Y2AsPSe8 (space group C2) was studied in rVV10, where its effective mass of electrons equals 0.70 m0.
Be3HgSTe3 (space group Amm2) was studied in vdW-DF2, where its effective mass of electrons equals 0.09 m0.